Simulation summary

PBE predicts that Hf2CoPt3Si4 (space group P-4m2, tetragonal) (+1.5% equibiaxial strain in (001)) has an out-of-plane strain ε⊥ for the (001) orientation of -1.634 %.

WC gives HfWS5 (space group I4mm, tetragonal) (at 2 GPa) a calculated VBM–CBM gap of 0.0 eV.

LDA predicts that a sheet of HgI2 has an electron affinity χ of 4.3 eV.

PET-OMat-S (machine-learned potential) gives TaMoN2 (space group P4/mmm) a lowest optical phonon frequency at Γ (imaginary shown as negative) of -327.2 cm-1.

PBE gives a sheet of GeTaVS6 (uniaxial strain of +3% in the sheet plane, transverse to the shortest primitive vector) an ionization potential (IP) of 5.7 eV.

PBE+D3(BJ) gives W4S5Se3 (space group Cm, monoclinic) (Cm atomic arrangement with 45% mixed pairs) a calculated VBM–CBM gap of 0.9 eV.

r2SCAN gives PbCuOS (space group Pmmm, orthorhombic) an average band velocity magnitude at EF of 5.104 10⁵ m/s.

PBEsol predicts that Cu3Al4 (space group C2/m, monoclinic) has a D(E) averaged from about 0.2 eV below to about 0.2 eV above EF of 0.353 states/eV per atom.

PBE gives Ca2BiNbO6 (space group Pmm2, orthorhombic) a calculated Eg^dir of 1.917 eV.

MACE-MPA-0 (machine-learned potential) gives BaLaBiH8 (space group C2, monoclinic) (remark: without LO-TO splitting) a highest phonon wavenumber at q = 0 (without LO–TO splitting) of 1187 cm-1.

HSE06@PBE gives BaCaSn2O6 (space group P4/mmm, tetragonal) a calculated Eg^dir of 3.730 eV.

vdW-DF-cx gives MnPtTe2 (space group Pmma, orthorhombic) a D(E) averaged from about 0.2 eV below to about 0.2 eV above EF of 0.681 states/eV per atom, a spin polarisation near the Fermi level of -15.68 % and a maximum spin magnetic moment on a single atom of 3.170 Bohr magnetons.

r2SCAN predicts that Hf3TiN4 (space group Pm-3m, cubic) (+1.5% equibiaxial strain in (001)) has a D(E) averaged from about 0.2 eV below to about 0.2 eV above EF of 0.385 states/eV per atom, a strain-induced change in total energy of 9.075 meV atom⁻¹ and an avg. in-plane stress (+ = tension) of 8.854 GPa.

PBEsol gives CrTiSiN (space group R3m, rhombohedral) a ΔEf of -0.8 eV atom⁻¹.

SevenNet-l3i5 (machine-learned potential) predicts that PdIr2Si3 (space group P4mm) (remark: doubtful: it relaxed to a cell whose proportions differ from the given one's by over 8%) has a ΔEf of -0.5 eV atom⁻¹.

PET-MAD-S 1.6 (machine-learned potential) predicts that Ge2SiC (space group P-4m2, tetragonal) (-1% equibiaxial strain in (100)) has a strain-induced change in total energy of 2.458 meV atom⁻¹ and an avg. in-plane stress (+ = tension) of -2.437 GPa.

r2SCAN+D3(BJ) predicts that Sn2ZrS6 (space group P-3m1, trigonal) (remark: doubtful) has a cell parameter along the c axis of 17.70 angstrom.

r2SCAN gives Ge5Se2Te3 (space group R-3m) (at 1.5 GPa) a volume of 24 Å³ per atom.

PET-OMAD-S (machine-learned potential) gives InBP2 (space group P-4m2) (remark: without LO-TO splitting) a highest phonon wavenumber at q = 0 (without LO–TO splitting) of 630 cm-1.

WC predicts that HgY (space group Pm-3m, cubic) has a D(E) averaged from about 0.2 eV below to about 0.2 eV above EF of 1.032 states/eV per atom and an average band velocity magnitude at EF of 3.628 10⁵ m/s.

PBEsol gives TaVMoO8 (space group Cm, monoclinic) (-1% strain applied along the [001] axis) an electron effective mass m* of 1.11 m₀.

r2SCAN predicts that zinc-blende GaP (space group F-43m) has a calculated Eg^dir of 2.338 eV. Measurements on it find a smallest direct gap of 2.78 eV (zincblende, 300 K).

r2SCAN gives Zr6CN3 (space group R3, rhombohedral) ((0001)-plane biaxial strain: -4.5%, cell clamped out of plane) a calculated VBM–CBM gap of 0.0 eV.

WC predicts that Li2AuIn (space group F-43m) has a D(E) averaged from about 0.2 eV below to about 0.2 eV above EF of 0.302 states/eV per atom and an average band velocity magnitude at EF of 10.63 10⁵ m/s.

PET-OMat-S (machine-learned potential) gives zinc blende gallium(III) arsenide (space group F-43m, cubic) a polycrystalline shear modulus in the Voigt-Reuss-Hill approximation of 38.15 GPa, a VRH-averaged elastic modulus E of 94.17 GPa, an elastic modulus C11 of 95.05 GPa, an elastic modulus C12 of 41.02 GPa, an elastic modulus C44 of 48.08 GPa and a νH of 0.234. When it is measured, the shear modulus is 46.6 GPa, the Young's modulus is 123 GPa, the C11 is 119.1 GPa, the C12 is 53.8 GPa (cubic, single crystal), the C44 is 59.5 GPa (cubic) and the Poisson's ratio is 0.24.

PET-OMat-S (machine-learned potential) gives Li6NAs (space group P-6m2) a ΔEf of -0.4 eV atom⁻¹.

SevenNet-l3i5 (machine-learned potential) predicts that FeNi2O3 (space group P-3m1) (+0.8% biaxial strain in the (10-10) plane) (remark: not the ground state) has a volume of 10 Å³ per atom.

MACE-MPA-0 (machine-learned potential) predicts that InSc2AlN4 (space group P3m1) (remark: without LO-TO splitting) has a highest phonon wavenumber at q = 0 (without LO–TO splitting) of 703 cm-1.

GW (G0W0@PBE) gives GeSiO4 (space group Cmmm, orthorhombic) a calculated VBM–CBM gap of 5.4 eV.

MACE-MPA-0+D3(BJ) (machine-learned potential) predicts that Al3As2Sb (space group Pm) has a lowest optical phonon frequency at Γ (imaginary shown as negative) of 55.12 cm-1.

PBE predicts that Na2CuF4 (space group P2_1/c, monoclinic) (under uniaxial strain of +3% in the [010] direction, other dimensions fixed) has an average nearest-neighbor distance of 2.060 angstrom, a shortest center-to-vertex distance in the Na coordination polyhedron of 2.335 angstrom and a longest center-to-vertex distance in the Na coordination polyhedron of 2.805 angstrom.

PBEsol gives SrTiO3 (STO) (space group Amm2, orthorhombic) ((010)-plane biaxial strain: +2%, cell clamped out of plane) a strain-induced change in total energy of 11.48 meV atom⁻¹ and an avg. in-plane stress (+ = tension) of 7.248 GPa.